Calculated properties

We ran HSE06 on manganese in an interstitial position in Ge (at the measured lattice, charge +1, spin 2, about C3v symmetry, nucleus: Ge with 4 Ge at 2.44 to 2.45 Å, 6.32 Å from the atom with the most spin, mean of 6 alike) (remark: the isotropic part lacks core polarization) and found that its ⁷³Ge principal hyperfine coupling constant of smallest magnitude is 1.33 MHz, its ⁷³Ge principal hyperfine coupling constant of intermediate magnitude is 1.43 MHz and its germanium-73 hyperfine interaction along the principal axis of strongest coupling is 1.47 MHz. We ran HSE06 on a pair made of a vacant germanium site and silicon replacing germanium in rutile GeO2 (charge -3, spin 1/2, about C1 symmetry, nucleus: Ge with 6 O at 1.86 to 1.91 Å, 4.37 Å from the atom with the most spin) (remark: the isotropic part lacks core polarization) and found that its ⁷³Ge principal hyperfine coupling constant of smallest magnitude is 0.66 MHz, its ⁷³Ge principal hyperfine coupling constant of intermediate magnitude is 0.75 MHz and its germanium-73 hyperfine interaction along the principal axis of strongest coupling is 0.76 MHz.